DFT results

SevenNet-l3i5+D3(BJ) (machine-learned potential) run on triclinic BaGeNa2SSe3 in P1, #1 finished: lowest zone-center optical phonon frequency (negative if imaginary) = 51.03 1/cm
r²SCAN run on c-O2Zr finished: lowest zone-center optical phonon frequency (negative if imaginary) = 244.4 1/cm
HSE06+D3(BJ) run on Nb2Se in P4/nmm finished: lowest zone-center optical phonon frequency (negative if imaginary) = 64.95 1/cm
MACE-MPA-0 (machine-learned potential) run on orthorhombic Co3O5Sr2 in Immm, #71 finished: lowest zone-center optical phonon frequency (negative if imaginary) = 69.41 1/cm
PET-MAD-S 1.6 (machine-learned potential) run on tetragonal ordered ScRu2Ga0.5In0.5 in P4/mmm, #123 finished: lowest zone-center optical phonon frequency (negative if imaginary) = 95.29 1/cm
HSE06+D3 run on orthorhombic CFN in Pmmn, #59, at 1.5 GPa finished: lowest zone-center optical phonon frequency (negative if imaginary) = 44.44 1/cm
BEEF-vdW run on CO2-III in Cmce, at 6 GPa finished: lowest zone-center optical phonon frequency (negative if imaginary) = 92.80 1/cm
MEAM (force field) run on Mn2Fe2Ni3 in R3m finished: lowest zone-center optical phonon frequency (negative if imaginary) = 51.80 1/cm